Simulation summary

When RbTbIn2I6 in R3 is calculated with r2SCAN+rVV10 (remark: 4f levels left out), the calculated electronic band gap is 2.6 eV.
We ran r²SCAN on NpAsS in P21/m and found that its 6d-projected electron count per Np site in the occupied bands is 2.1, its 5f-projected electron count per Np site in the occupied bands is 4.2, its barycentre of the filled part of the Np 5f band referenced to the Fermi energy is -0.77 eV, its 4s-projected electron count per As site in the occupied bands is 1.6, its barycentre of the filled part of the As 4s band referenced to the Fermi energy is -10.92 eV and its 4p-projected electron count per As site in the occupied bands is 3.3.
We ran r²SCAN on Zr6Co5Rh in Cmmm and found that its intraband plasma frequency is 3.91 eV, its square root of the mean-square Fermi velocity is 4.17 ×10⁵ m/s, its ρλ is 14.4 ×10⁻¹⁶ Ω m², its minimum plasma frequency is 3.78 eV, its largest principal value of ω_p is 4.03 eV and its ρ_0λ along the best axis is 13.5 ×10⁻¹⁶ Ω m².
When C14H17NO2S3 in P-1 is calculated with r2SCAN+rVV10 shifted to the HSE06 gap, the direct absorption onset at α = 1 μm⁻¹ is 3.84 eV, the calculated blueshift of the absorption onset from the bandgap is 0.06 eV, the direct absorption onset at α = 10 μm⁻¹ is 4.05 eV, the direct contribution to the absorption coefficient at 589 nm is 0.00 per μm and the ideal solar cell efficiency η (thickness L = 0.5 μm, direct absorption) is 0.1 %.
When LaCa2Si6 in P6/mmm is calculated with r²SCAN, the 5d-projected electron count per La site in the occupied bands is 2.5, the barycentre of the filled part of the La 5d band referenced to the Fermi energy is -2.57 eV, the 4f-projected electron count per La site in the occupied bands is 0.2, the barycentre of the filled part of the La 4f band referenced to the Fermi energy is -1.41 eV, the 3p-projected electron count per Si site in the occupied bands is 3.1 and the barycentre of the filled part of the Si 3p band referenced to the Fermi energy is -3.97 eV.
We ran r²SCAN on Y6SiAs2Se3 in C2/m and found that its Im ε_inter at ħω = 3 eV is 7.3 and its Im ε_inter at ħω = 5 eV is 7.3.
When Sr2Ag3Sn in Pmc21 is calculated with r²SCAN, the Im ε_inter at ħω = 3 eV is 6.7 and the Im ε_inter at ħω = 5 eV is 4.4.
We ran r2SCAN+rVV10 shifted to the HSE06 gap on LaCsGeS4 in P21/m and found that its n(589 nm) at 34° from c is 2.23, its b-axis refractive index at 589 nm is 2.28 and its refractive index at 589 nm in a direction 15° from the a axis is 2.32.
We ran r2SCAN+U on NiFe(PO4)2 in R3 and found that its K_0 is 104 GPa.
When Ni5ScSi2 in Immm is calculated with r²SCAN, the Im ε_inter at ħω = 0.5 eV is 66, the Im ε_inter at ħω = 0.75 eV is 61, the Im ε_inter at ħω = 1 eV is 43, the Im ε_inter at ħω = 1.25 eV is 41, the Im ε_inter at ħω = 1.5 eV is 30 and the Im ε_inter at ħω = 2 eV is 19.
We ran r2SCAN+U+rVV10 on AuFeBr3Cl in P1 and found that its net magnetization is 0.0 μB per atom.
When AlGa2RuBa in P4/mmm is calculated with r²SCAN, the L* value is 72, the colour parameter a* is -2, the b* value is 1 and the chroma C* is 3.